DFT results

Na2 S1 Se1 (space group No. 186) was studied in r²SCAN, where its enthalpy of formation equals -1.0 eV per atom.